Calculated properties

PBE+D3(BJ) run on trigonal SbI₃, +0.5% biaxial strain in the (0001) plane finished: lattice constant a = 7.430 Å, lattice constant c = 20.42 Å, density = 5.128 g/cm³, mean distance to the nearest neighbour = 3.018 Å, shortest distance from I to its first shell of neighbours = 3.018 Å, longest distance from I to its first shell of neighbours = 3.056 Å; vs measured: unstrained SbI3 (BiI3 type, R-3): a = 7.48 Å; unstrained SbI3 (rhombohedral, R-3): density 4.92 g/cm³ (298 K)
PBE+D3(BJ) run on MoVS₃Se in P3m1, -0.75% uniaxial strain along [1-100] finished: lattice constant a = 3.161 Å, lattice constant c = 12.06 Å, density = 5.100 g/cm³, mean distance to the nearest neighbour = 2.386 Å, shortest distance from Se to its first shell of neighbours = 2.476 Å, longest distance from Se to its first shell of neighbours = 2.481 Å
PBE+U run on Li₃Fe₂Si₂O₈ in Pc finished: lattice constant a = 6.527 Å, lattice constant b = 5.135 Å, lattice constant c = 10.63 Å, β of the conventional cell = 91.10 °
PBE run on Hf3ZrO8 in Pmm2 finished: lattice constant a = 3.598 Å, lattice constant b = 7.193 Å, lattice constant c = 5.241 Å, density = 9.239 g/cm³, mean distance to the nearest neighbour = 2.066 Å, shortest distance from O to its first shell of neighbours = 2.062 Å
PBEsol run on VSn3S8, sheet (remark: doubtful) finished: lattice constant a = 7.175 Å, mean distance to the nearest neighbour = 2.456 Å, height between the outermost atoms = 2.998 Å, shortest distance from Sn to its first shell of neighbours = 2.557 Å, longest distance from Sn to its first shell of neighbours = 2.570 Å
PBE+D3(BJ) run on WTiSSe₃ in P3m1, -3% biaxial strain in the (0001) plane finished: lattice constant a = 3.215 Å, lattice constant c = 12.62 Å, density = 7.359 g/cm³, mean distance to the nearest neighbour = 2.482 Å, shortest distance from Se to its first shell of neighbours = 2.511 Å, longest distance from Se to its first shell of neighbours = 2.533 Å
r2SCAN run on YTaAg2Cu8 in R3m, -2% biaxial strain in the (0001) plane finished: lattice constant a = 4.808 Å, lattice constant c = 24.63 Å, density = 10.04 g/cm³, mean distance to the nearest neighbour = 2.541 Å, shortest distance from Y to its first shell of neighbours = 2.827 Å, longest distance from Y to its first shell of neighbours = 3.143 Å
PBE+U run on Sr₂Cr₂O₅ in Pbam finished: lattice constant a = 5.623 Å, lattice constant b = 10.77 Å, lattice constant c = 3.968 Å
PBE+U run on LiCoSnO₄ in Imma finished: lattice constant a = 5.844 Å, lattice constant b = 6.282 Å, lattice constant c = 8.413 Å
PBE run on Al₄PAs₂Sb in P3m1 finished: lattice constant a = 4.087 Å, lattice constant c = 13.48 Å, density = 3.494 g/cm³, mean distance to the nearest neighbour = 2.478 Å
PBEsol run on ScMnNi₂P₂ in Pmn2₁, +1% biaxial strain in the (001) plane finished: lattice constant a = 3.648 Å, lattice constant b = 6.056 Å, lattice constant c = 6.833 Å, density = 6.142 g/cm³, mean distance to the nearest neighbour = 2.341 Å, shortest distance from Sc to its first shell of neighbours = 2.539 Å
PBE+D3(BJ) run on AgGaOSe in Pmm2, at 2 GPa finished: lattice constant a = 2.829 Å, lattice constant b = 3.844 Å, lattice constant c = 6.481 Å, density = 6.422 g/cm³, mean distance to the nearest neighbour = 2.130 Å
PBEsol run on inverse spinel CdIn₂O₄ in Imma finished: lattice constant a = 6.376 Å, lattice constant b = 6.576 Å, lattice constant c = 9.236 Å, density = 6.964 g/cm³, mean distance to the nearest neighbour = 2.121 Å, shortest distance from Cd to its first shell of neighbours = 2.273 Å; vs measured: CdIn2O4 (spinel, Fd-3m): density 6.92 g/cm³ (powder)
PBE+U run on MnAu2F8 in P21/c finished: lattice constant a = 5.746 Å, lattice constant b = 5.871 Å, lattice constant c = 11.36 Å, β of the conventional cell = 110.0 °
PBE run on B11 TiCu, -3% uniaxial strain along [001] finished: lattice constant a = 3.163 Å, lattice constant c = 5.744 Å, density = 6.439 g/cm³, mean distance to the nearest neighbour = 2.610 Å, shortest distance from Ti to its first shell of neighbours = 2.635 Å, longest distance from Ti to its first shell of neighbours = 3.163 Å; vs measured: unstrained TiCu (amorphous): density 6.25 g/cm³; unstrained TiCu (TiCu type (B11), P4/nmm): a = 3.11 Å (Ti-rich side)
PBEsol run on Y2HfGeO7 in Cm, +1.6% uniaxial strain along [010] finished: lattice constant a = 6.831 Å, lattice constant b = 9.407 Å, lattice constant c = 5.247 Å, density = 5.443 g/cm³, mean distance to the nearest neighbour = 1.908 Å, shortest distance from Ge to its first shell of neighbours = 1.747 Å